4H-silicon carbide (P6_3mc), substitutional tantalum impurity at the silicon site (Ta_Si), 4H polytype, charge 0, spin 1/2, on the quasi-cubic site of Si, about C1 symmetry, nucleus: C with 3 Si at 1.87 to 1.88 Å and 1 Ta at 2.12 Å, 2.12 Å from the atom with the most spin by HSE06 (remark: not fully relaxed) -> isotropic ¹³C hyperfine coupling a -15.9 MHz, axial ¹³C hyperfine coupling b (A∥ = a + 2b) 1.30 MHz, net spin on the atom (in its Voronoi cell) 0.034 electrons, net s spin on the atom (in its PAW sphere) -0.002 electrons, net p spin on the atom (in its PAW sphere) -0.007 electrons
diamond (carbon), sodium substitutional (Na_C), charge -1, spin 1, about C2v symmetry, nucleus: C with 3 C at 1.47 to 1.48 Å and 1 Na at 1.87 Å, with the most spin, mean of 2 alike by r2SCAN on HSE06 geometries (remark: in a test radical the isotropic part was over 25% off the all-electron value) -> isotropic ¹³C hyperfine coupling a 64.0 MHz, axial ¹³C hyperfine coupling b (A∥ = a + 2b) 37.7 MHz